Computed values

1. orthorhombic GaKO2 (Pna21, no. 33): r2SCAN meta-GGA (remark: without LO-TO splitting) highest phonon wavenumber at q = 0 (without LO–TO splitting) 789 cm^-1
2. TiNiAl2 (P4/mmm): r2SCAN meta-GGA electronic DOS in a window of about ±0.2 eV centered on the Fermi energy 0.566 states/eV per atom, average Fermi velocity 4.152 10⁵ m/s, GH 85.09 GPa, Young's modulus (Voigt–Reuss–Hill average) 212.4 GPa, elastic stiffness coefficient c11 228.8 GPa, elastic stiffness coefficient c12 95.92 GPa